We ran RPBE on the (001) rocksalt TaC surface in Fm-3m (17.9 Å thick film) and found that its specific surface energy is 1.36 J/m². In experiments on TaC (phase not stated), the mean surface energy is 1.29 J/m² (1373 K).

We ran r2SCAN on the (111) YSn3 surface in Pm-3m (10.6 Å thick film) (remark: doubtful: it includes the strain energy of another functional's geometry) and found that its specific surface energy is 0.39 J/m².

We ran LDA on the (010) surface of TiTaAl4 in Amm2 (7.7 Å film) and found that its specific surface energy is 2.02 J/m².

We ran PET-MAD-S 1.6 (machine-learned potential) on the (11-20) PbCdTe2 surface in R-3m (6.7 Å thick film) and found that its specific surface energy is 0.39 J/m².

When the (111) L12 TiPd3 surface in Pm-3m (6.7 Å thick film) is calculated with PBE (remark: doubtful: it includes the strain energy of another functional's geometry), the specific surface energy is 1.68 J/m².

We ran LDA on the (11-20) hcp Ir surface (4.1 Å thick film) (remark: doubtful: it includes the strain energy of another functional's geometry) and found that its specific surface energy is 3.56 J/m².

When the (10-10) AuAg surface in R-3m (5.9 Å thick film) is calculated with WC (remark: doubtful: it includes the strain energy of another functional's geometry), the specific surface energy is 1.18 J/m².

We ran SCAN on the (010) Ta2O5 surface in Cmmm (19.7 Å thick film) (remark: doubtful: it includes the strain energy of another functional's geometry) and found that its specific surface energy is 0.81 J/m².

We ran MACE-MPA-0+D3(BJ) (machine-learned potential) on the (11-20) surface of MgZnSSe in P3m1 (6.1 Å film) and found that its specific surface energy is 0.57 J/m².

When the (11-20) ordered Ga0.5Al0.5Sb surface in P3m1 (11.0 Å thick film) is calculated with r2SCAN (remark: doubtful: it includes the strain energy of another functional's geometry), the specific surface energy is 0.53 J/m².

We ran r2SCAN on the (101) γ-TiCu surface in P4/nmm (8.3 Å thick film) and found that its specific surface energy is 2.41 J/m².

When the (100) TiMo surface in Cmmm (7.9 Å thick film) is calculated with LDA, the specific surface energy is 2.97 J/m².

We ran PBEsol on the (010) Ga3P2As surface in Imm2 (5.8 Å thick film) and found that its specific surface energy is 0.91 J/m².

When the (11-20) surface of InAl2N2As in P3m1 (3.5 Å film) is calculated with r2SCAN+D3(BJ), the specific surface energy is 0.72 J/m².

When the (010) PdNiSi2 surface in Pmn21 (5.4 Å thick film) is calculated with PBEsol, the specific surface energy is 1.95 J/m².

We ran PBEsol on the (11-20) surface of CdZnO2 in P3m1 (10.1 Å film) and found that its specific surface energy is 0.72 J/m².

We ran PBE+D4 on the (11-20) surface of Al2GaNP2 in P3m1 (5.5 Å film) (remark: doubtful: it includes the strain energy of another functional's geometry) and found that its specific surface energy is 1.02 J/m².

We ran MEAM (force field) on the (111) surface of L12 PdCu3 in Pm-3m (10.6 Å film) and found that its specific surface energy is 1.29 J/m².

When the (11-20) TiTaC2 surface in R-3m (7.7 Å thick film) is calculated with PBE (remark: doubtful: it includes the strain energy of another functional's geometry), the specific surface energy is 3.59 J/m².

We ran RPBE on the (001) surface of TiCoSi in Pnma (10.4 Å film) (remark: doubtful: it includes the strain energy of another functional's geometry) and found that its specific surface energy is 2.52 J/m².

When a (100) slab of N-melilite (Y2Si3N4O3) (3.8 Å thick film) is calculated with PBE (remark: doubtful: it includes the strain energy of another functional's geometry), the specific surface energy is 1.67 J/m².

We ran LAK on the (11-20) ordered Ga0.5Al0.5N surface in P3m1 (9.4 Å thick film) (remark: doubtful: it includes the strain energy of another functional's geometry) and found that its specific surface energy is 2.18 J/m².

When the (001) CuP2 surface in P21/c (10.3 Å thick film) is calculated with PET-OMAD-S (machine-learned potential), the specific surface energy is 1.34 J/m².

When the (110) Ge2N2O surface in Imm2 (11.8 Å thick film) is calculated with PBE+rVV10L (remark: doubtful: it includes the strain energy of another functional's geometry), the specific surface energy is 1.62 J/m².

When the (010) Al3NPSb surface in Cm (5.4 Å thick film) is calculated with MACE-MPA-0 (machine-learned potential), the specific surface energy is 0.64 J/m².

When the (10-10) surface of hcp Tc in P63/mmc (4.7 Å film) is calculated with PBEsol, the specific surface energy is 2.93 J/m².

When the (110) cubic ZrN surface (11.4 Å thick film) is calculated with PW91 (remark: doubtful: it includes the strain energy of another functional's geometry), the specific surface energy is 2.57 J/m².

We ran rigid-ion Morse (force field) on the (100) surface of GeSiO4 in Cmmm (6.1 Å film) and found that its specific surface energy is 1.80 J/m².

We ran r2SCAN on the (100) Ni2TlS2 surface in I4/mmm (5.6 Å thick film) (remark: doubtful: it includes the strain energy of another functional's geometry) and found that its specific surface energy is 0.50 J/m².

We ran MS2 on the (111) L12 TaCo3 surface (6.2 Å thick film) (remark: doubtful: it includes the strain energy of another functional's geometry) and found that its specific surface energy is 3.27 J/m².

We ran SevenNet-l3i5 (machine-learned potential) on the (001) TaW2 surface in Fmmm (20.3 Å thick film) and found that its specific surface energy is 2.89 J/m².

We ran PBEsol on the (110) surface of TaNbC2 in P4/mmm (8.9 Å film) and found that its specific surface energy is 1.79 J/m².